First-principles data

Within hybrid DFT (HSE06), a vacancy on an O site in a stack of (010)-oriented monoclinic HfO2 between Mo(110) electrodes, enriched by 5.6 O atoms per square nanometre (site in the monoclinic-phase HfO2 film with 4 Hf bonds, 4.3 Å from the electrode's outermost plane at interface 2, 9.4×10¹³ cm⁻²) (remark: one site in one model; only metastable here) is found to have a smallest Hf-Hf separation across the vacancy of 3.36 Å.
oxygen vacancy in TiN(001)/m-HfO2(010)/TiN(001) stack (+7.5 O/nm²) (site in the monoclinic-phase HfO2 film with 4 Hf bonds, 7.0 Å from the electrode's outermost plane at interface 2, 9.4×10¹³ cm⁻²) was studied in DFT (r2SCAN) (remark: one site in one model; only metastable here), where its smallest Hf-Hf separation across the vacancy equals 3.35 Å.